First-principles data

With AM05, we obtain for CoCuAl2 (P4/mmm) a magnetization M of 0.1 μB/atom.

With LAK, we obtain for CoCu (P-6m2, #187) a magnetization M of 0.9 μB/atom.

With SCAN, we obtain for FeNi3 (Pmmm, #47) a magnetization M of 1.2 μB/atom. As measured, FeNi3 (Cu3Au type, Pm-3m) has a saturation moment per atom of 1.2 μB (0 K, ordered state).

Calculations on Rb3VO3 (P21/c, #14) with r²SCAN yield a magnetization M of 0.0 μB/atom.